Simulation summary

Q: What does PBEsol with the coupling to phonons give for CaNNi [P42/mmc, tetragonal]?
A: The Sommerfeld coefficient γ is 3.28 mJ/(mol K²).

Q: What does PBEsol with the coupling to phonons give for AsCrTi [P-62m, hexagonal]?
A: The Sommerfeld coefficient γ is 5.04 mJ/(mol K²).

Task: estimate the PBEsol with the coupling to phonons result for C3MoTi2 [Pnma, orthorhombic].
Answer: Sommerfeld coefficient γ 9.38 mJ/(mol K²)

Task: estimate the PBEsol with the coupling to phonons result for FeRuSi [Pnma, orthorhombic].
Answer: Sommerfeld coefficient γ 6.62 mJ/(mol K²)

Q: What does PBEsol with the coupling to phonons give for GeNi2V [P63/mmc, hexagonal]?
A: The Sommerfeld coefficient γ is 12.32 mJ/(mol K²).